First-principles data

1. amorphous In-Ga-Zn oxide (In:Ga:Zn = 3:1:2), In atom (bonded to 6 O; 3.85 Å from the defect) at an O vacancy holding one H (charge -1; as H on metal; the missing O was bonded to 1 In and 3 Zn; nearest metals Zn at 1.7 Å, Zn at 1.9 Å, In at 2.0 Å, Zn at 2.1 Å and Zn at 3.3 Å): r2SCAN (remark: such values missed their lab check, which had only other elements; a learned potential made the glass; it may ionize in a larger cell; metals trap two of the electrons, and in HSE06 such forms are almost never as stable as charge +1) C_Q (e²qQ/h) of ¹¹⁵In 176 MHz, asymmetry η_Q of the quadrupole coupling tensor 0.44
2. B1-MgO/B1-ZnO (001) superlattice, fully relaxed I4/mmm cell, repeat of 2 + 1 cation layers: PBEsol (remark: not checked against measurements) lowest Γ-point optical phonon frequency (24-atom cell, no LO-TO splitting) 101 cm^-1, maximum optical phonon frequency at Γ (24-atom cell, LO–TO splitting neglected) 638 cm^-1
3. amorphous Nb2O5, reaction Nb-O + H2 → Nb-H + H-O of one molecule with one Nb-O bond, at one 2 Å bond picked as typical, with the attacked Nb bonded to 6 O, and the leaving O to 2 Nb at an angle of 163° to the bond, in the product: r2SCAN+rVV10 (remark: a learned potential made the glass; other bonds change too; reducing the cations instead may be far more favourable; the attacked bond doesn't fully break) distance between the attacked Nb and the leaving O 2.23 Å, interatomic distance from the attacked Nb center to the attacking H of the reacting molecule 1.90 Å, distance d(H–H) between the molecule's attacking atom and the atom being transferred 3.33 Å, O···H distance (leaving atom to transferred atom) 0.98 Å
4. aqueous [Ir(C3H4N2)(H2O)5]³⁺, octahedral, singlet, ligand bound by 1 ring N, protonated at ring N; ligand, in any protonation state: pyrazole: B3LYP-D4/C-PCM with no outer waters r(O–H) for the most positive H 0.976 Å, ZPE 536.8 kJ/mol, CN_Ir 6